First-principles data

zinc-blende GeSi [F-43m], I on Ge's site, in the growth that favours it most, with chemical potentials relative to the elements of -1.06 eV for I and 0 eV for Ge | r²SCAN with HSE06 band edges (remark: the defect may not keep this charge in a larger cell; not checked against measurements) | E_f(q = -2, EF = E_VBM) 8.15 eV
4H-SiC [P63mc], K on C's site, on the 2b site with 4 Si neighbours at a mean 1.88 Å, in the growth that favours it most, with chemical potentials relative to the elements of -0.28 eV for K and -0.59 eV for C | r²SCAN with HSE06 band edges (remark: a lower state may be missing; not converged with the cell's size; not checked against measurements) | E_f(q = +2, EF = E_VBM) 8.30 eV | E_f(q = +1, EF = E_VBM) 9.74 eV | E_f(q = -1, EF = E_VBM) 14.63 eV | defect formation energy at mid-gap 11.31 eV
cristobalite-like GeSe2 [I-42d], Hf on Ge's site, in the growth that favours it most, with chemical potentials relative to the elements of -3.79 eV for Hf and -0.06 eV for Ge | r²SCAN+rVV10 with HSE06 band edges (remark: not checked against measurements) | E_f(q = +2, EF = E_VBM) 1.87 eV | E_f(q = 0, EF = E_VBM) 1.50 eV | E_f(q = -1, EF = E_VBM) 3.44 eV | E_f(q = -2, EF = E_VBM) 4.97 eV | defect formation energy at mid-gap 1.50 eV
corundum-type Ga2O3, interstitial tantalum, atoms exchanged with reservoirs of the pure elements | HSE06 hybrid DFT (remark: a lower state may be missing; a hybrid suits this metal reservoir poorly; not checked against measurements) | E_f(q = +3, EF = E_VBM) -6.85 eV
wurtzite BeO [P6_3mc], arsenic at the oxygen position, optimal growth conditions for doping, As at -0.3 eV and O at -5.85 eV on a chemical-potential scale where the pure elements are 0 | r²SCAN with HSE06 band edges (remark: not converged with the cell's size; not checked against measurements) | E_f(q = +2, EF = E_VBM) 0.40 eV | E_f(q = +1, EF = E_VBM) 3.44 eV | E_f(q = 0, EF = E_VBM) 7.26 eV | E_f(q = -1, EF = E_VBM) 12.08 eV | defect formation energy at mid-gap 7.26 eV
WO3 [P2_1/c], arsenic at the tungsten position, optimal growth conditions for doping, As at -1.51 eV and W at -5.96 eV on a chemical-potential scale where the pure elements are 0 | r²SCAN with HSE06 band edges (remark: a lower state may be missing; not checked against measurements) | E_f(q = +3, EF = E_VBM) -0.11 eV
2H-WSe2 [P63/mmc], Sb on Se's site, in the growth that favours it most, with chemical potentials relative to the elements of 0 eV for Sb and -0.92 eV for Se | r²SCAN+rVV10 with HSE06 band edges (remark: not checked against measurements) | E_f(q = -1, EF = E_VBM) 1.71 eV | defect formation energy at mid-gap 0.96 eV
cubic SrTiO3 [Pm-3m], interstitial Cr, in the growth that favours it most, with chemical potentials relative to the elements of 0 eV for Cr | r²SCAN with HSE06 band edges (remark: a lower state may be missing; an unsure finite-size correction; not checked against measurements) | E_f(q = +6, EF = E_VBM) -7.83 eV | E_f(q = +5, EF = E_VBM) -7.29 eV
ordered Ga0.125Al0.875N [Cm], interstitial tungsten, alloy with ordered site occupancies, growth conditions best suited to forming the defect, μ_W − μ_W(elemental) = 0 eV | r²SCAN with HSE06 band edges (remark: a lower state may be missing; not checked against measurements) | E_f(q = +2, EF = E_VBM) 4.91 eV | E_f(q = +1, EF = E_VBM) 7.78 eV | E_f(q = 0, EF = E_VBM) 11.58 eV | E_f(q = -1, EF = E_VBM) 16.65 eV | E_f(q = -2, EF = E_VBM) 21.83 eV | defect formation energy at mid-gap 10.14 eV
cassiterite (SnO2), interstitial nickel, under the most favourable growth conditions for the dopant, Δμ_Ni = 0 eV relative to the elemental phase | r²SCAN with HSE06 band edges (remark: a lower state may be missing; the defect may not keep this charge in a larger cell; an unsure finite-size correction; not checked against measurements) | E_f(q = +4, EF = E_VBM) -4.21 eV
ordered Hf0.5Zr0.5O2 [P-1], interstitial nitrogen, ordered alloy, elemental reference states for all atomic chemical potentials | HSE06 hybrid DFT (remark: a lower state may be missing; the guest may have taken a host atom's site; not checked against measurements) | E_f(q = -3, EF = E_VBM) 14.57 eV
α-Al2O3 [R-3c], boron at the oxygen position, atoms exchanged with reservoirs of the pure elements | HSE06 hybrid DFT (remark: not checked against measurements) | E_f(q = -1, EF = E_VBM) 16.41 eV | E_f(q = -2, EF = E_VBM) 22.56 eV | E_f(q = -3, EF = E_VBM) 30.07 eV
AlN, tungsten at the aluminum position, optimal growth conditions for doping, W at 0 eV and Al at -2.23 eV on a chemical-potential scale where the pure elements are 0 | r²SCAN with HSE06 band edges (remark: an unsure finite-size correction; not checked against measurements) | E_f(q = +3, EF = E_VBM) -3.80 eV | E_f(q = -3, EF = E_VBM) 20.32 eV
CuAu-ordered GaAlAs2 [P-4m2], Pb on Al's site, an ordered alloy, in the growth that favours it most, with chemical potentials relative to the elements of -0.18 eV for Pb and -1.24 eV for Al | r²SCAN with HSE06 band edges (remark: not checked against measurements) | E_f(q = +1, EF = E_VBM) 0.03 eV | E_f(q = 0, EF = E_VBM) 1.42 eV | E_f(q = -1, EF = E_VBM) 3.22 eV | defect formation energy at mid-gap 0.95 eV
gamma-InSe [R3m], interstitial Na, in the growth that favours it most, with chemical potentials relative to the elements of -1.44 eV for Na | r²SCAN+rVV10 with HSE06 band edges + a hydrogenic model with r²SCAN's band mass (remark: a lower state may be missing; not checked against measurements) | E_f(q = 0, EF = E_VBM) 0.61 eV
MgO, rhenium at the magnesium position, optimal growth conditions for doping, Re at 0 eV and Mg at -3.48 eV on a chemical-potential scale where the pure elements are 0 | r²SCAN with HSE06 band edges (remark: the defect may not keep this charge in a larger cell; an unsure finite-size correction; not checked against measurements) | E_f(q = +5, EF = E_VBM) -5.28 eV
α-Si3N4 [P31c], iridium at the silicon position, Wyckoff position 6c, coordinated by 4 N at an average distance of 1.74 Å, most favourable growth conditions, Δμ_Ir = -0.07 eV and Δμ_Si = -1.6 eV relative to the elemental phases | r²SCAN with HSE06 band edges (remark: an unsure finite-size correction; not checked against measurements) | E_f(q = -3, EF = E_VBM) 18.07 eV | E_f(q = -4, EF = E_VBM) 23.08 eV | E_f(q = -5, EF = E_VBM) 28.67 eV
diamond cubic Si [Fd-3m], Pb on Si's site, in the growth that favours it most, with chemical potentials relative to the elements of 0 eV for Pb and 0 eV for Si | r²SCAN with HSE06 band edges (remark: the defect may not keep this charge in a larger cell; not checked against measurements) | E_f(q = +1, EF = E_VBM) 1.49 eV
CaF2 [Fm-3m], Hf on Ca's site, in the growth that favours it most, with chemical potentials relative to the elements of 0 eV for Hf and -2.35 eV for Ca | r²SCAN with HSE06 band edges (remark: not checked against measurements) | E_f(q = +2, EF = E_VBM) -12.03 eV | E_f(q = +1, EF = E_VBM) -5.06 eV | E_f(q = 0, EF = E_VBM) 3.12 eV | E_f(q = -1, EF = E_VBM) 11.42 eV | E_f(q = -2, EF = E_VBM) 20.49 eV | defect formation energy at mid-gap -2.59 eV
InP, interstitial arsenic, under the most favourable growth conditions for the dopant, Δμ_As = -0.02 eV relative to the elemental phase | r²SCAN+rVV10 with HSE06 band edges (remark: a lower state may be missing; an unsure finite-size correction; not checked against measurements) | E_f(q = +3, EF = E_VBM) 1.91 eV
GaN, lithium at the gallium position, optimal growth conditions for doping, Li at -0.55 eV and Ga at -0.27 eV on a chemical-potential scale where the pure elements are 0 | r²SCAN with HSE06 band edges (remark: not checked against measurements) | E_f(q = -2, EF = E_VBM) 6.39 eV | defect formation energy at mid-gap 3.18 eV
As2Se3 [C2/m], tungsten at the arsenic position, at the 4i position with 6 Se nearest neighbours, average bond length 2.68 Å, under the growth conditions giving the lowest formation energy, Δμ(W) = -1.43 eV, Δμ(As) = 0 eV vs. the elemental references | r²SCAN+rVV10 with HSE06 band edges (remark: not checked against measurements) | E_f(q = +3, EF = E_VBM) 0.22 eV | E_f(q = +2, EF = E_VBM) 0.61 eV | E_f(q = +1, EF = E_VBM) 1.00 eV | E_f(q = 0, EF = E_VBM) 1.77 eV | E_f(q = -1, EF = E_VBM) 2.58 eV | E_f(q = -2, EF = E_VBM) 3.59 eV
ordered PbZr0.5Ti0.5O3 [R3m], antimony at the lead position, at the 3a Wyckoff position, CN = 9 (O), d_avg = 2.77 Å, growth conditions most favourable for incorporation, Δμ(Sb) = -0.06 eV, Δμ(Pb) = -0.06 eV, zero = pure element | r²SCAN with HSE06 band edges (remark: not checked against measurements) | E_f(q = +3, EF = E_VBM) -2.90 eV | E_f(q = +2, EF = E_VBM) -1.92 eV | E_f(q = +1, EF = E_VBM) -1.60 eV | defect formation energy at mid-gap 0.34 eV
2H-MoS2 [P63/mmc], Ag on Mo's site, in the growth that favours it most, with chemical potentials relative to the elements of -0.12 eV for Ag and -2.82 eV for Mo | r²SCAN+rVV10 with HSE06 band edges (remark: the defect may not keep this charge in a larger cell; an unsure finite-size correction; not checked against measurements) | E_f(q = -5, EF = E_VBM) 11.42 eV